compound  case  functional  remark  result
amorphous In-Ga-Zn oxide (In:Ga:Zn = 2:1:3)  O atom (bonded to 2 In and 1 Ga; 2.83 Å from the defect) at an O vacancy with two H 3.6 and 3.9 Å away (charge +2; as one H on metal and a hydroxyl; the missing O was bonded to 1 In and 3 Zn; the metals nearest to the vacant site are Zn at 1.7 Å, Zn at 2.2 Å, Zn at 2.2 Å, In at 2.5 Å and Zn at 3.0 Å)  HSE06 on r²SCAN geometries  such values missed their lab check; a learned potential made the glass  ¹⁷O QCC (C_Q) 3.31 MHz
amorphous 1:4:1 indium-gallium-zinc oxide  O atom (bonded to 3 Ga; 2.36 Å from the defect) at an O vacancy (charge +2; the missing O was bonded to 3 Ga; nearest metals Ga at 1.7 Å, Ga at 2.3 Å, Ga at 2.3 Å, Ga at 3.4 Å and Ga at 3.6 Å)  LAK on r²SCAN geometries  such values missed their lab check; a learned potential made the glass  ¹⁷O QCC (C_Q) 5.00 MHz
amorphous 2:3:1 indium-gallium-zinc oxide  O atom (bonded to 3 Ga; 2.46 Å from the defect) at an O vacancy holding two H (charge 0; as two H on metals; the missing O was bonded to 1 In and 2 Ga; nearest metals In at 1.9 Å, Ga at 2.0 Å, Ga at 2.5 Å, Ga at 3.2 Å and Ga at 3.6 Å)  HSE06 on r²SCAN geometries  such values missed their lab check; a learned potential made the glass; includes a lasting rearrangement of the glass  ¹⁷O QCC (C_Q) 5.11 MHz
amorphous Ga-Zn mixed oxide with a molar Ga-to-Zn ratio of 1:5  O atom (bonded to 1 Ga and 2 Zn; to 1 Ga and 3 Zn without the defect; 2.87 Å from the defect) at an O vacancy (charge 0; the missing O was bonded to 1 Ga and 2 Zn; nearest metals Zn at 1.6 Å, Zn at 1.6 Å, Ga at 1.6 Å, Zn at 3.2 Å and Zn at 3.4 Å)  HSE06 on r²SCAN geometries  such values missed their lab check; a learned potential made the glass; the sign means little, as η is near 1  ¹⁷O QCC (C_Q) 4.74 MHz
amorphous In-Zn mixed oxide with a molar In-to-Zn ratio of 1:3  O atom (neighbours Zn at 1.91 Å (which has 4 O), Zn at 1.93 Å (4 O), In at 2.15 Å (4 O); 3.33 Å from the defect) at an O vacancy holding one H (charge -1; as H on metal; the missing O was bonded to 3 In and 1 Zn; nearest metals In at 1.6 Å, In at 2.0 Å, Zn at 2.3 Å, In at 2.7 Å and In at 3.6 Å)  HSE06 on r²SCAN geometries  such values missed their lab check; a learned potential made the glass; it may ionize in a larger cell; metals trap two of the electrons, and in HSE06 such forms are almost never as stable as charge +1  ¹⁷O QCC (C_Q) 4.88 MHz; EFG asymmetry parameter η 0.69
amorphous 10:1:1 indium-gallium-zinc oxide  O atom (bonded to 2 In and 1 Ga; 2.24 Å from the defect) at an O vacancy (charge +2; the missing O was bonded to 3 In; nearest metals In at 1.8 Å, In at 2.4 Å, In at 2.5 Å, In at 3.2 Å and In at 3.3 Å)  LAK on r²SCAN geometries  such values missed their lab check; a learned potential made the glass  ¹⁷O QCC (C_Q) 5.11 MHz
amorphous In-Zn mixed oxide with a molar In-to-Zn ratio of 5:1  O atom (bonded to 3 In; 3.10 Å from the defect) at interstitial H (charge -1; as a hydroxyl; nearest metals In at 2.6 Å, In at 2.7 Å, In at 2.7 Å, In at 3.0 Å and In at 3.1 Å)  r2SCAN  such values missed their lab check; a learned potential made the glass; it may ionize in a larger cell; metals trap two of the electrons, and in HSE06 such forms are almost never as stable as charge +1; includes a lasting rearrangement of the glass  ¹⁷O QCC (C_Q) 6.52 MHz; EFG asymmetry parameter η 0.32
amorphous In-Ga-Zn oxide (In:Ga:Zn = 4:1:1)  O atom (of a hydroxyl; neighbours Zn at 2.06 Å (which has 4 O), Zn at 2.18 Å (4 O), In at 2.35 Å (6 O); H at 0.969 Å; 0.97 Å from the defect) at an O vacancy holding two H (charge +2; as one H on metal and a hydroxyl; the missing O was bonded to 3 In and 1 Zn; nearest metals In at 2.1 Å, In at 2.3 Å, Zn at 2.3 Å, In at 2.6 Å and Ga at 3.3 Å)  LAK on r²SCAN geometries  such values missed their lab check; a learned potential made the glass  ¹⁷O QCC (C_Q) -6.41 MHz; EFG asymmetry parameter η 0.06
amorphous 3:2:1 indium-gallium-zinc oxide  O atom (bonded to 2 In and 1 Ga; 3.05 Å from the defect) at an O vacancy (charge +2; the missing O was bonded to 1 In and 2 Ga; nearest metals In at 2.3 Å, Ga at 2.3 Å, Ga at 2.4 Å, In at 2.9 Å and In at 3.4 Å)  HSE06 on r²SCAN geometries  such values missed their lab check; a learned potential made the glass; includes a lasting rearrangement of the glass  ¹⁷O QCC (C_Q) 6.61 MHz
amorphous Ga-Zn mixed oxide with a molar Ga-to-Zn ratio of 1:2  O atom (bonded to 1 Ga and 2 Zn at 1.82 to 1.94 Å), defect-free, quenched sample 3  HSE06 on r²SCAN geometries  such values missed their lab check; a learned potential made the glass  ¹⁷O QCC (C_Q) 3.48 MHz
amorphous In-Ga mixed oxide with a molar In-to-Ga ratio of 1:2  O atom (bonded to 2 In and 1 Ga; 3.76 Å from the defect) at interstitial H (charge +1; as a hydroxyl; nearest metals Ga at 2.4 Å, In at 2.8 Å, Ga at 2.8 Å, In at 3.0 Å and Ga at 3.1 Å)  LAK on r²SCAN geometries  such values missed their lab check; a learned potential made the glass  ¹⁷O QCC (C_Q) 4.93 MHz
amorphous 1:3:6 indium-gallium-zinc oxide  O atom (bonded to 1 In and 3 Zn; 2.53 Å from the defect) at an O vacancy (charge +2; the missing O was bonded to 1 In and 3 Zn; nearest metals Zn at 2.2 Å, Zn at 2.2 Å, Zn at 2.3 Å, In at 2.4 Å and Zn at 3.0 Å)  r2SCAN  such values missed their lab check; a learned potential made the glass; includes a lasting rearrangement of the glass  ¹⁷O QCC (C_Q) -1.54 MHz; EFG asymmetry parameter η 0.12
amorphous In-Zn mixed oxide with a molar In-to-Zn ratio of 1:5  O atom (bonded to 4 Zn; 3.14 Å from the defect) at an O vacancy (charge +2; the missing O was bonded to 2 In and 2 Zn; nearest metals In at 2.4 Å, In at 2.5 Å, Zn at 2.6 Å, Zn at 2.6 Å and Zn at 3.4 Å)  r2SCAN  such values missed their lab check; a learned potential made the glass  ¹⁷O QCC (C_Q) -2.34 MHz; EFG asymmetry parameter η 0.56
amorphous 3:1:1 indium-gallium-zinc oxide  O atom (bonded to 3 In and 1 Ga at 1.89 to 2.29 Å), defect-free, quenched sample 6  r2SCAN  such values missed their lab check; a learned potential made the glass; the sign means little, as η is near 1  ¹⁷O QCC (C_Q) -2.27 MHz; EFG asymmetry parameter η 0.96
amorphous Ga-Zn mixed oxide with a molar Ga-to-Zn ratio of 2:1  O atom (bonded to 2 Ga and 1 Zn at 1.84 to 2.07 Å) (the lower in coupling of 2 such), defect-free, quenched sample 5  r2SCAN  such values missed their lab check; a learned potential made the glass; the sign means little, as η is near 1  ¹⁷O QCC (C_Q) 4.32 MHz; EFG asymmetry parameter η 0.91
amorphous Ga-Zn mixed oxide with a molar Ga-to-Zn ratio of 5:1  O atom (bonded to 2 Ga and 1 Zn at 1.78 to 2.32 Å), defect-free, quenched sample 5  HSE06 on r²SCAN geometries  such values missed their lab check; a learned potential made the glass  ¹⁷O QCC (C_Q) 5.53 MHz
amorphous 1:1:2 indium-gallium-zinc oxide  O atom (bonded to 1 Ga and 2 Zn; 3.14 Å from the defect) at an O vacancy with one H 2.1 Å away (charge -1; as H on metal; the missing O was bonded to 1 Ga and 3 Zn; the metals nearest to the vacant site are Ga at 1.5 Å, Zn at 1.7 Å, Zn at 1.8 Å, Zn at 2.0 Å and Zn at 3.3 Å)  r2SCAN  such values missed their lab check; a learned potential made the glass; it may ionize in a larger cell; metals trap two of the electrons, and in HSE06 such forms are almost never as stable as charge +1  ¹⁷O QCC (C_Q) 4.88 MHz; EFG asymmetry parameter η 0.41
amorphous In-Ga oxide (In:Ga = 3:1)  O atom (neighbours Ga at 1.89 Å (which has 4 O), Ga at 1.97 Å (4 O), In at 2.23 Å (6 O), In at 2.43 Å (5 O); 3.97 Å from the defect) at an O vacancy (charge +2; the missing O was bonded to 2 In and 2 Ga; nearest metals Ga at 2.0 Å, Ga at 2.1 Å, In at 2.6 Å, In at 2.7 Å and In at 3.6 Å)  LAK on r²SCAN geometries  such values missed their lab check; a learned potential made the glass; the sign means little, as η is near 1  ¹⁷O QCC (C_Q) -3.43 MHz; EFG asymmetry parameter η 0.86
amorphous In-Ga mixed oxide with a molar In-to-Ga ratio of 1:1  O atom (bonded to 2 In and 1 Ga at 1.84 to 2.12 Å), defect-free, quenched sample 8  r2SCAN  such values missed their lab check; a learned potential made the glass  ¹⁷O QCC (C_Q) 3.75 MHz; EFG asymmetry parameter η 0.87
amorphous Ga-Zn oxide (Ga:Zn = 1:1)  O atom (bonded to 2 Ga and 2 Zn; 3.33 Å from the defect) at interstitial H (charge +1; as a hydroxyl; nearest metals Ga at 2.4 Å, Zn at 2.7 Å, Ga at 2.8 Å, Zn at 2.8 Å and Ga at 3.4 Å)  r2SCAN  such values missed their lab check; a learned potential made the glass  ¹⁷O QCC (C_Q) 1.97 MHz; EFG asymmetry parameter η 0.21
amorphous form of Ga2O3  O atom (bonded to 3 Ga; 2.65 Å from the defect) at an O vacancy holding one H (charge -1; as H on metal; the missing O was bonded to 3 Ga; nearest metals Ga at 1.6 Å, Ga at 1.9 Å, Ga at 2.1 Å, Ga at 3.2 Å and Ga at 3.4 Å)  r2SCAN  such values missed their lab check; a learned potential made the glass; metals trap two of the electrons  ¹⁷O QCC (C_Q) 5.17 MHz; EFG asymmetry parameter η 0.17
amorphous In-Ga mixed oxide with a molar In-to-Ga ratio of 2:1  O atom (bonded to 1 In and 2 Ga; 3.28 Å from the defect) at interstitial H (charge -1; as H on metal; nearest metals In at 1.9 Å, In at 2.3 Å, Ga at 3.0 Å, Ga at 3.1 Å and In at 3.2 Å)  r2SCAN  such values missed their lab check; a learned potential made the glass; usually not the lowest form at this charge  ¹⁷O QCC (C_Q) 5.93 MHz; EFG asymmetry parameter η 0.65
amorphous 5:1:3 indium-gallium-zinc oxide  O atom (bonded to 1 Ga and 3 Zn; 2.76 Å from the defect) at an O vacancy (charge 0; the missing O was bonded to 1 In, 1 Ga and 1 Zn; nearest metals Ga at 1.4 Å, Zn at 1.6 Å, In at 2.1 Å, Zn at 3.3 Å and Zn at 3.4 Å)  LAK on r²SCAN geometries  such values missed their lab check; a learned potential made the glass  ¹⁷O QCC (C_Q) -3.38 MHz
amorphous 3:1:2 indium-gallium-zinc oxide  O atom (bonded to 4 In and 1 Zn; to 3 In and 1 Zn without the defect; 3.08 Å from the defect) at an O vacancy (charge 0; the missing O was bonded to 4 In; nearest metals In at 2.0 Å, In at 2.1 Å, In at 2.2 Å, In at 2.6 Å and Ga at 3.5 Å)  LAK on r²SCAN geometries  such values missed their lab check; a learned potential made the glass; includes a lasting rearrangement of the glass  ¹⁷O QCC (C_Q) 2.79 MHz